First-principles data

ωB97M-V//ωB97X-D3(BJ) predicts that the reaction Ta(CF₃)Cl₄(g) + e⁻ → TaCl₄(g) + CF₃⁻(g) (remark: not checked against measurements) has a 0 K thermochemical threshold energy of 0.27 eV.
B2GP-PLYP-D3(BJ)//ωB97X-D3(BJ) gives SnHI₂⁺ formation from gas-phase SnH₂I₂ (e⁻ + SnH₂I₂ → SnHI₂⁺ + H + 2e⁻) (remark: not checked against measurements) a 0 K thermochemical threshold energy of 10.33 eV.